Compound, Space group, Functional, Result
Pd4GeSe8, R-3m, r²SCAN, occupied Se 4p band centre relative to E_F -3.54 eV
La2Co3RhAs4, P-4m2, r²SCAN, occupied Rh 4d band centre relative to E_F -2.62 eV; 4s orbital population per As atom (occupied states) 1.5; occupied As 4s band centre relative to E_F -11.64 eV; 4p orbital population per As atom (occupied states) 3.6; occupied As 4p band centre relative to E_F -4.03 eV
Tl2MnBr4Cl, P4/mmm, r2SCAN+U+rVV10, occupied Br 4p band centre relative to E_F -1.95 eV; 3p orbital population per Cl atom (occupied states) 5.5; occupied Cl 3p band centre relative to E_F -3.12 eV
InTi5Se8, C2/m, r²SCAN, occupied Se 4p band centre relative to E_F -3.77 eV
Y6BiSb2As3, C2/m, r2SCAN+rVV10, occupied As 4p band centre relative to E_F -2.60 eV
LaCrFeC2, I-4m2, r²SCAN, occupied Fe 3d band centre relative to E_F -2.66 eV; 2p orbital population per C atom (occupied states) 3.3; occupied C 2p band centre relative to E_F -3.90 eV
Y8Te3Se3S, R-3m, r2SCAN+rVV10, occupied Se 4p band centre relative to E_F -5.42 eV; 3p orbital population per S atom (occupied states) 4.5; occupied S 3p band centre relative to E_F -5.77 eV
La6BiSb5, C2/m, r2SCAN+rVV10, occupied Bi 6p band centre relative to E_F -1.52 eV; 5s orbital population per Sb atom (occupied states) 1.5; occupied Sb 5s band centre relative to E_F -8.47 eV; 5p orbital population per Sb atom (occupied states) 3.8; occupied Sb 5p band centre relative to E_F -1.66 eV